At the rev-vdW-DF2 level, ZrCl$_{4}$ on bare CoSi$_{2}$(111) terminated by a Si-Co-Si trilayer (coverage 0.91 per nm², intact) (remark: at best metastable, as a reacted form is lower in r2SCAN+rVV10) shows a shortest bond length between an Zr atom of the adsorbate and an Co atom of the surface of 2.63 angstrom.